Compound; Symmetry; Case; Theory; Remark; Result
PbVTiS6; -; 2D sheet, constrained to the TiVSnS6 lattice; r2SCAN+rVV10; -; work function 6.1 eV
InCu7O4; P2/m; -; SevenNet-0+D3(BJ) (machine-learned potential); doubtful: it relaxed to a cell whose proportions differ from the given one's by over 8%; lowest optical phonon at the zone centre (negative if imaginary) 49.95 cm⁻¹
CdSnGe2As4; Cm; -; PET-OMat-S (machine-learned potential); -; "shear modulus (Hill average) 7.89 GPa; Young's modulus (Hill average) 21.52 GPa"
In2SeS; P-6m2; -; LDA; doubtful: the gap is so narrow that the bands may be inverted; hole mass (harmonic mean over directions) 0.106 m_e